1. HfTiAl2 [P4/mmm]: optB88-vdW elastic Debye temperature 392.8 K
2. MgPtNiZn [I-4m2]: PBEsol elastic Debye temperature 332.8 K
3. In2B2AsSb3 [Pmm2]: PET-OMAD-S (machine-learned potential) elastic Debye temperature 245.1 K
4. ordered Sn$_{0.25}$Ge$_{0.375}$Si$_{0.375}$ [Cmm2]: PET-MAD-S 1.6 (machine-learned potential) elastic Debye temperature 323.2 K
5. Cu$_2$CdGeS$_2$Se$_2$ [Fmm2]: PBEsol elastic Debye temperature 271.1 K
6. CSi2 [I-4m2]: PBEsol elastic Debye temperature 702.8 K
7. LuScAl$_2$O$_6$ [R3]: PBEsol elastic Debye temperature 621.5 K
8. Nb$_2$NiSi$_2$ [Immm]: HSE06 elastic Debye temperature 604.6 K
9. LiBrF$_4$ [I-4]: r2SCAN elastic Debye temperature 174.0 K
10. Rh$_3$Sn [Pm-3m]: PBEsol elastic Debye temperature 332.5 K
11. ZrIrPtAu [Pmmm]: HSE06 elastic Debye temperature 329.2 K
12. SnGe$_4$C [P3m1]: PBEsol elastic Debye temperature 302.2 K
13. Y$_3$Tl$_3$S$_3$TeSe$_2$ [Cm]: MACE-MPA-0 (machine-learned potential) elastic Debye temperature 176.2 K
14. LiIrSe₂ [No. 164]: GAM elastic Debye temperature 248.8 K
15. NbPtGe [P21/m]: PBEsol elastic Debye temperature 323.3 K
16. Zr2Pt2GePb [R3m]: PBEsol elastic Debye temperature 280.2 K
17. RuRh2Pt [I4/mmm]: PBEsol elastic Debye temperature 478.8 K
18. WNi$_2$Au [P4/mmm]: PBEsol elastic Debye temperature 323.6 K
19. RbNa$_4$CuO$_2$Se [P4/mmm]: PBEsol elastic Debye temperature 273.6 K
20. GaAl$_6$Sb$_3$As$_4$ [C2/m]: PBEsol elastic Debye temperature 283.4 K
21. AgCuF$_6$ [R-3]: HISS elastic Debye temperature 381.2 K
22. α-TiAu: r2SCAN elastic Debye temperature 305.9 K
23. FrCs3I4 [Cmmm]: N12 elastic Debye temperature 85.09 K
24. KHgBiF$_6$ [P-6]: r2SCAN elastic Debye temperature 251.8 K
25. RhAl$_3$ [Cmcm]: PBEsol elastic Debye temperature 468.4 K
26. V$_4$Pd [Fmmm]: r2SCAN elastic Debye temperature 361.9 K
27. Zr$_4$Mo$_4$Al$_3$Ga [Amm2]: r2SCAN elastic Debye temperature 349.4 K
28. Sc$_2$InAlN$_4$ [P2/m]: PBEsol elastic Debye temperature 724.6 K
29. CrAu$_3$ [Pm-3m]: PET-OMat-S (machine-learned potential) (remark: not the ground state) elastic Debye temperature 157.0 K
30. RbK₂TlI₄ [No. 10]: HSE06 elastic Debye temperature 111.4 K
31. Hf$_4$Nb$_4$InGa [Cmmm]: PBEsol elastic Debye temperature 263.7 K
32. In2Ga3BP6 [Pmm2]: PET-MAD-S 1.6 (machine-learned potential) elastic Debye temperature 406.2 K